Calculated properties

Ba3Ag2 [P-6m2] / r2SCAN meta-GGA / calculated electronic band gap 0.00 eV